DFT results

PBEsol predicts that interstitial O at the Σ3 (112)[1-10] symmetric tilt grain boundary in L12 Al3Sc (number of solute atoms per unit GB area = 0.61 nm⁻²) (remark: not checked against measurements) has a segregation energy from the same sort of site in bulk Al3Sc (negative if bound) at the most stable site of -1.11 eV.